DFT results

formula	space group	method	lightness in the CIE L*a*b* color space	color coordinate a*	CIELAB b*	CIELAB chroma C*
intermetallic Rh2Pt6Sn	No. 136	r2SCAN	86	0.00	3	3
technetium hydride Tc2H	No. 164	r2SCAN	82	0.00	-5	5